DFT results

According to DFT (r2SCAN), the pair of off-center substitutional F atoms on Ru sites in Ru (P6₃/mmc, No. 194) (96-site supercell, 2.22 Å apart on lattice sites 2.65 Å apart, no shared host neighbours, each F beside 2 Ru) has a displacement of F off the lattice site (the higher of its 2 distinct values) of 0.79 Å.